MS-PBEl gives As incorporated on the Au sublattice (As_Au) in A15 V3Au in Pm-3n (1 of 8 replaced) (remark: doubtful: it includes the strain energy of another functional's geometry) a substitution energy of -1.64 eV.

PET-OMat-S (machine-learned potential) gives Ta incorporated on the Nb sublattice (Ta_Nb) in TiNbV4 in F-43m (1 of 4 replaced) a substitution energy of -0.13 eV.